r²SCAN run on Hf3Rh in P4/mmm (remark: metallic, and in good metals electrons carry most of the heat) finished: B/G = 2.36, v_l = 3.96 km s⁻¹, shear-wave speed c_s = 2.06 km s⁻¹, mean sound velocity v_m = 2.30 km s⁻¹, Debye temperature (Θ_D) = 255 K, glass limit of κ_lat = 0.62 W m⁻¹ K⁻¹